{"compound": "Ca3 O14 Sr3 V4", "space_group": "Cmmm", "method": "r2SCAN", "remark": "doubtful: the cell and its end members may not have kept one structure", "energy of mixing from Sr3V2O7 and Ca3V2O7 in the I4/mmm structure [meV/atom]": 9.379}